According to r²SCAN, the 24 Zn atoms in InGaZnO4 in the amorphous state (defect-free, quenched sample 1) (remark: not checked against measurements; a learned potential made the glass) has a standard deviation of the initial-state Zn 1s core-level shift across atoms of 0.32 eV, a minimum minus mean Zn 1s binding energy in the initial-state approximation of -0.50 eV and a ΔBE_max(Zn 1s) (initial-state approximation, referenced to the site average) of 0.81 eV.